Computed values

1. RbNiCl3 (P63/mmc): PBEsol+DMFT at 600 K proportion of states on the magnetic ions at that gap's poorer edge 48 %
2. Li2MgSiO4 (lithium magnesium orthosilicate) (I-4): r2SCAN calculated density 2.64 g/cm3, formation energy with respect to competing phases 24 meV per atom, atomization energy per atom 5.40 eV atom⁻¹